Simulation summary

| Crystal | Space group | Case | Theory | Change in total magnetic moment of the cell on adding one F atom [Bohr magnetons] |
|---|---|---|---|---|
| HfZr2C3 | P-3m1 | interstitial F | r²SCAN | 0.00 |
| Hf3MoC4 | R-3m | interstitial F | r²SCAN | 0.00 |
| CrP₂ | C2/m, No. 12 | interstitial F atom | r²SCAN | 0.86 |
| Hf₅ZrN₅ | C2/m, No. 12 | interstitial F atom | r²SCAN | 0.00 |
| PbO2 | Pnma | interstitial F | r²SCAN | 0.00 |